First-principles data

Sigma 5 (310)[001] symmetric tilt GB in fcc copper, tension ⊥ GB, T = 0 K, fixed lateral cell, 40-site bicrystal, min. width 3.6 Å, GB–GB distance 12 Å, E_cut 520 eV, ε vs. clean bicrystal length, tension > 0 by r2SCAN → normal stress at 0% strain 1.0 GPa, normal stress at 3% strain 6.0 GPa, normal stress at 6% strain 10.0 GPa, normal stress at 9% strain 12.6 GPa, normal stress at 12% strain 15.2 GPa, normal stress at 15% strain 17.3 GPa
a-TiO2, one H2O molecule, at one cell's bottleneck, in a ring of 7 Ti and 7 O atoms, centred 1.6 Å from the nearest atom of the undisturbed glass, closest contact H to O 1.48 Å, at the transition state by r2SCAN+rVV10 (remark: a learned potential made the glass; bonds of the glass change; for the intact gas, which may also react with the glass; a lower path may be missing) → rigid-host harmonic frequency ω of guest mode 7 (in descending order of frequency) 560 cm⁻¹, rigid-host harmonic frequency ω of guest mode 8 (in descending order of frequency) 370 cm⁻¹
fluorinated w-ZnO(10-10), 11.9 F nm⁻², surface Zn atom (bonded to F, and to C of the adsorbate; 0.4 Å above the adsorbate-free surface's top heavy atom) beside reacted GaMe3 (split into C2H6Ga (on F and O) and CH3 (on Zn)), adsorbate coverage of 0.75 per nm² by r2SCAN ΔSCF on r2SCAN+rVV10 geometries (remark: its lab check passed, but had no case like this; the surface is metastable, as it has a lower form; other products may be lower) → Zn 2p3/2 core-level shift with respect to the substrate line 1.36 eV, initial-state Zn 2p3/2 chemical shift referenced to the substrate signal 0.80 eV, Zn 2p3/2 core-level shift from the substrate line (final-state part only) 0.56 eV
a Ga vacancy near the interface of pseudomorphic Al0.5Ga0.5N on GaN(0001), 1.0 Å into the GaN from interface 1, the Ga face, (0001), of GaN against Al0.5Ga0.5N, at a site bonded to 4 N by HISS (remark: one site in one model; a metastable level in HSE06; the defect moves or rebonds away from this site; includes a wider rearrangement of the stack; the same calculation in HSE06 missed its lab check) → E(+3/+2) − E_V, with E_V of GaN 1.42 eV